Computed values

1. CaZr2TeO8 in Cmmm, No. 65: HSE06 calculated width of the largest electronic gap close to EF 4.039 eV, calculated HOMO-LUMO gap 4.039 eV
2. Ti2TaGe2 in P4/mbm, neutral Ta vacancy, 30-atom cell, from the pure elements: LAK (remark: doubtful: it includes the strain energy of another functional's geometry) defect formation energy 2.88 eV